Computed values

Formula  Symmetry  Method  Result
triclinic C14H11ClN2O  P-1  r²SCAN+rVV10  heat of formation -0.09 eV/atom
orthorhombic Mn2Pd5Ge  Pbam  r²SCAN  Pd–Ge nearest-neighbor distance 2.54 angstrom; Mn–Pd nearest-neighbor distance 2.68 angstrom
monoclinic ZnInAl  Pm  r²SCAN  Re(ε) at 633 nm -28; dielectric loss factor ε″ at 633 nm wavelength 38
Ag5Zn4  I4/mmm  r²SCAN  average Bader volume per Ag atom 17.6 Å^3; average Bader volume per Zn atom 13.5 Å^3
hexagonal BaMgZn  P-62m  r²SCAN  logarithmic volume derivative of the magnetic moment 0.58; bulk modulus 24.2 GPa
monoclinic CdRhF5  C2/c  HSE06  calculated minimum direct band gap 3.16 eV; calculated electronic band gap Eg with SOC included 3.15 eV
rhombohedral RbCd(NO2)3  R3  r²SCAN  me* (DOS) 29 m₀; CB effective density of states at 300 K 3.9e+21 cm^-3; gap to the next-higher conduction band 0.01 eV; effective mass of holes 1.8 m₀; hole DOS effective mass 7.9 m₀; effective valence band density of states (300 K) 5.6e+20 cm^-3
orthorhombic SrMgSi  Pnma  r²SCAN  Vzz(Sr) 3.59 ×10²¹ V/m²; EFG asymmetry (Sr) 0.18; magnitude of the Sr quadrupole coupling constant 26.5 MHz; frequency of the uppermost Sr NQR line 4.40 MHz; Vzz(Mg) 0.71 ×10²¹ V/m²; EFG asymmetry (Mg) 0.07
rhombohedral BaNi2Ga  R-3m  r²SCAN  average Bader volume per Ba atom 28.9 Å^3; average Bader volume per Ni atom 17.4 Å^3; average Bader volume per Ga atom 19.4 Å^3
YScBr6  C2  r²SCAN+rVV10  ΔE_hull 4 meV/atom; cohesive energy Ec 4.22 eV/atom; ρ 3.95 g cm⁻³
rhombohedral MgFe6Ge4  R-3m  r²SCAN  magnetic moment per atom 0.00 μB per atom
BaPtAuSn2  P4/nmm  r²SCAN  calculated band gap 0.00 eV
PbAlCl5  C2/c  r²SCAN+rVV10  electron mass parallel to the c-axis 0.40 m₀; electron effective mass me* along the b direction 2.5 m₀; effective mass of electrons normal to the (100) plane 3.1 m₀
tetragonal Sr2TcO4  I4/mmm  HSE06  calculated minimum direct band gap 3.26 eV
rhombohedral CoFe5(PO4)6  R3  r²SCAN+U  Co local moment -3.02 μ_B
rhombohedral Y3In3ZrSe8  R-3m  r²SCAN+rVV10 shifted to the HSE06 gap  calculated onset–gap separation (E_onset − E_gap) 1.03 eV; direct absorption onset at α = 10 μm⁻¹ 2.05 eV; direct optical absorption coefficient α at λ = 589 nm 11 per μm; ideal solar cell efficiency η (thickness L = 0.5 μm, direct absorption) 7.2 %
orthorhombic La3AuN  Pnma  r²SCAN+rVV10  La 5d projected DOS at the Fermi level (states/eV per La atom) 0.66; La 4f projected DOS at the Fermi level (states/eV per La atom) 0.053; Au 5d projected DOS at the Fermi level (states/eV per Au atom) 0.071; N 2p projected DOS at the Fermi level (states/eV per N atom) 0.045
rhombohedral Na4YNp3Se8  R-3m  r²SCAN+rVV10  ΔE_hull 1 meV/atom; cohesive energy Ec 4.63 eV/atom; ρ 6.02 g cm⁻³
rhombohedral Pd2CuSn4  R-3m  r²SCAN  G 30.5 GPa; modulus of elasticity 82.4 GPa; Poisson's ratio (μ) 0.35; ρ 8.58 g cm⁻³; bulk modulus 92.6 GPa; universal anisotropy factor AU 0.43
elpasolite Cs2NaScCl6  -  r²SCAN+rVV10  cell volume per atom 28.2 Å³/atom
orthorhombic Hg2PBr  Pmma  r²SCAN+rVV10 shifted to the HSE06 gap  n (E ∥ a, λ = 589 nm) 2.61; RI at 589 nm (along b) 3.68; real part of the refractive index for E ∥ c at 589 nm 2.90
monoclinic C13H17FO3S  P21  r²SCAN+rVV10  average Bader volume per C atom 9.4 Å^3; average Bader volume per H atom 6.7 Å^3; average Bader volume per O atom 16.8 Å^3; average Bader volume per S atom 5.5 Å^3; average Bader volume per F atom 16.4 Å^3
orthorhombic Ag2SnTe2Se  Cmc21  r²SCAN+rVV10  G 11.6 GPa; modulus of elasticity 32.0 GPa; Poisson's ratio (μ) 0.38; ρ 5.97 g cm⁻³; bulk modulus 45.2 GPa; universal anisotropy factor AU 0.34
monoclinic Nb3WSe8  Cm  r²SCAN+rVV10  resistivity–mean free path product along the worst axis 334 ×10⁻¹⁶ Ω m²; current spin polarisation P 100 %